Computed values

When a Zn atom occupying an Al lattice site adjacent to a Ti atom occupying an Al lattice site ($\mathrm{Zn_{Al}}$–$\mathrm{Ti_{Al}}$) in wurtzite aluminum nitride (charge -1, spin 1/2, about Cs symmetry, nucleus: N with 3 Al at 1.87 Å and 1 Ti at 2.10 Å, 2.1 Å from the atom with the most spin) is calculated with r²SCAN on HSE06 geometries, the quadrupole coupling eQVzz/h of ¹⁴N is 0.25 MHz and the net spin on the atom (in its Voronoi cell) is 0.031 electrons.